Calculated properties

At the r2SCAN+rVV10 level, fcc platinum(111) deposited on β-PbF2(111) shows a shortest nearest-neighbour distance across the interface of 2.22 Å and an interface dipole potential of 0.563 eV.
According to r2SCAN+rVV10, titanium dioxide (112) (I41/amd) deposited on cubic thallium bromide (110), lattice match 3 has a work of interfacial separation of 0.370 J/m², a shortest nearest-neighbour distance across the interface of 2.61 Å and an interface dipole potential of 0.620 eV.
According to r2SCAN+rVV10, C15 ScNi2(100) deposited on hexagonal aluminum nitride (10-10) has a shortest nearest-neighbour distance across the interface of 2.07 Å and an interface dipole potential of -0.557 eV.
According to the RPA on formation and cohesion (on r2SCAN's orbitals), Ge2Ni9Ti (P4/mmm, No. 123) (remark: from hcp Ti) has a formation energy in the random phase approximation of -0.31 eV per atom.